First-principles data

Formula; Symmetry; Theory; Average volume per atom [A^3/atom]
niobium nickel silicide (NbNiSi); F-43m; PBEsol; 14.7